First-principles data

formula	symmetry	theory	result
palladium zinc arsenide Pd8Zn3As2	Cmmm	r²SCAN	partial DOS of Pd 4d states at E_F per eV and Pd atom 0.17; partial DOS of Zn 3d states at E_F per eV and Zn atom 0.006; partial DOS of As 4s states at E_F per eV and As atom 0.037; partial DOS of As 4p states at E_F per eV and As atom 0.40
Bi2 C4 O6	C2/m	r²SCAN+rVV10	average partial charge on bismuth by Bader partitioning 1.99 e; average partial charge on carbon by Bader partitioning 0.87 e; average partial charge on oxygen by Bader partitioning -1.25 e
intermetallic Hf2Co2Ag	P4/mbm	r²SCAN	magnetization M 0.00 μB per atom
Au7ZnAl2	I4/mmm	r²SCAN	mean Bader atomic volume of gold 22.0 Å^3; mean Bader atomic volume of zinc 12.0 Å^3; mean Bader atomic volume of aluminum 5.5 Å^3
scandium chromium cobalt carbide Sc2Cr4Co3C3	C2/c	r²SCAN	V_zz(Sc) 2.16 ×10²¹ V/m²; electric field gradient asymmetry η at the scandium nucleus 0.46; Sc NQCC (absolute value) 11.5 MHz; Sc NQR frequency ν_NQR (highest line) 2.41 MHz
intermetallic MgMnPt6	P4/mmm	r²SCAN	interband part of Im ε(ω) at a photon energy of 3 eV 13; interband part of Im ε(ω) at a photon energy of 5 eV 4.8
intermetallic Nb6MoRu3	P2_1/m	r²SCAN	density of states at the Fermi level 0.39 per eV per atom
intermetallic Ti6CoGa2	P-62m	r²SCAN	average partial charge on titanium by Bader partitioning 0.96 e; average partial charge on cobalt by Bader partitioning -2.30 e; average partial charge on gallium by Bader partitioning -1.73 e
intermetallic Ca3Ag3Sn	C2/m	r²SCAN	E_form -0.36 eV/atom
ordered Hf0.5Ti0.5I3	C2/m	r²SCAN+U+rVV10	average electron effective mass 1.30 mₑ
YFeSi2	P21/m	r²SCAN	average partial charge on yttrium by Bader partitioning 1.66 e; average partial charge on iron by Bader partitioning -0.70 e; average partial charge on silicon by Bader partitioning -0.48 e
intermetallic PdZnIn	I4/mmm	r²SCAN	In 5p orbital occupancy per atom 2.1; occupied In 5p band centre relative to E_F -3.31 eV
C9H9Cl3	P-1	r²SCAN+rVV10	dE_g/dP -10.1 meV/GPa; theoretical volume deformation potential of the band gap a_V 0.13 eV; theoretical hydrostatic deformation potential of the lowest direct gap (dE/d ln V) 1.53 eV; bulk modulus under hydrostatic loading 12.6 GPa
C2 Ga1 Ge1 Ta4	P-6m2	r²SCAN	worst-axis resistivity scaling figure of merit ρ_0 × λ 35.6 ×10⁻¹⁶ Ω m²
hafnium silicide Hf3Si2	P4/mbm	r²SCAN	theoretical energy band gap 0.00 eV
intermetallic CaLaRhPt	Amm2	r²SCAN	plasma energy 1.57 eV; rms electron group velocity at E_F 3.56 ×10⁵ m/s; ρλ 78.3 ×10⁻¹⁶ Ω m²; min. plasma freq. 1.10 eV; plasma frequency along the direction where it is highest 2.21 eV; ρ × λ (best axis) 42.0 ×10⁻¹⁶ Ω m²